{"formula": "rhombohedral zinc germanate", "xc": "an optimally tuned hybrid (PBE-based)", "tuned short-range exact-exchange admixture [%]": 29.3, "spread of the Wannier function used for tuning [Å²]": 0.86}
{"formula": "TmTaO4", "sg": "P2/c", "xc": "r2SCAN", "formation energy per atom [eV per atom]": -3.61}
{"formula": "LiSiB6", "sg": "Cmce", "xc": "r2SCAN", "density [g/cm³]": 2.36, "atomization energy per atom [eV per atom]": 5.63}
{"formula": "(100)-oriented Ti2Fe4AlSb surface", "sg": "P4/mmm", "case": "spin-paired calculation", "xc": "r2SCAN", "remark": "may be polar", "surface energy per unit area [J m-2]": 2.63}
{"formula": "Sc2Os", "sg": "Pnma", "case": "(201) surface", "xc": "r2SCAN", "surface energy per unit area [J m-2]": 1.34}
{"formula": "TlInSb2", "sg": "I-42d", "xc": "r2SCAN+rVV10", "mean specific surface energy of the Wulff polyhedron [J m-2]": 0.48, "Wulff area fraction of the main facet family [%]": 40, "flatness of the minimum-surface-energy crystal shape": 1, "elongation of the Wulff polyhedron": 1.08, "ECS sphericity": 0.95, "formation energy ΔE_f for a 5 nm crystallite [eV per atom]": 0.101}
{"formula": "Chevrel-phase Mo3Se4", "xc": "r2SCAN", "net magnetization [Bohr magnetons per atom]": 0.00}
{"formula": "Th4Fe4AlSi3", "sg": "P4mm", "xc": "r2SCAN", "highest magnetic moment on any atom [Bohr magnetons]": 0.96, "saturation magnetization [T]": 0.00, "abs((N_↑ − N_↓)/(N_↑ + N_↓)) at E_F [%]": 0.00, "lowest energy among non-FM spin configurations, referenced to FM [meV per magnetic atom]": -174}